First-principles data

Al1 Fe2 S2 in I4/mmm, #139 / PET-OMat-S (machine-learned potential) (remark: without LO-TO splitting) / highest phonon wavenumber at q = 0 (without LO–TO splitting) 386 1/cm
Co1 Mg5 Ni2 O8 in P4/mmm, #123 / PBEsol+DMFT (remark: not the ground state) / maximum PM-phase persistent d-shell moment 2.858 μB / largest equal-time local magnetic moment of any d shell 2.882 μB